DFT results

## Ag2PbGeTe4 [Ama2, No. 40]
HSE06@PBE results
calculated bandgap: 1.01 eV